ordered W<sub>0.5</sub>Mo<sub>0.5</sub>S<sub>2</sub> (P-6m2) was studied in r²SCAN+D4, where its density equals 5.69 g/cm3 and its formation energy ΔE<sub>cp</sub> relative to the most competing phases equals 22 meV per atom.